- AgP3O9 (No. 20): r²SCAN Ag 4d electron count per atom (filled states) 9.1, mean energy of the filled silver 4d states measured from the valence band edge -3.15 eV, P 3p electron count per atom (filled states) 1.1, mean energy of the filled phosphorus 3p states measured from the valence band edge -5.88 eV, O 2p electron count per atom (filled states) 5.0, mean energy of the filled oxygen 2p states measured from the valence band edge -3.10 eV
- RbIn5S8 (No. 12): r²SCAN Rb 4p electron count per atom (filled states) 6.0, mean energy of the filled rubidium 4p states measured from the valence band edge -10.28 eV, In 5s electron count per atom (filled states) 0.9, mean energy of the filled indium 5s states measured from the valence band edge -5.55 eV, In 5p electron count per atom (filled states) 1.5, S 3p electron count per atom (filled states) 4.7
- Ni2Rh6Pt (No. 12): r²SCAN Ni 3d electron count per atom (filled states) 8.7, occupied Ni 3d band centre relative to EF -2.14 eV, Rh 4d electron count per atom (filled states) 8.2, occupied Rh 4d band centre relative to EF -3.05 eV, Pt 5d electron count per atom (filled states) 8.9, occupied Pt 5d band centre relative to EF -3.88 eV
- YCu4P3 (No. 123): r²SCAN Y 4d electron count per atom (filled states) 2.3, occupied Y 4d band centre relative to EF -4.11 eV, Cu 3d electron count per atom (filled states) 9.7, occupied Cu 3d band centre relative to EF -3.91 eV, P 3p electron count per atom (filled states) 4.1, occupied P 3p band centre relative to EF -5.15 eV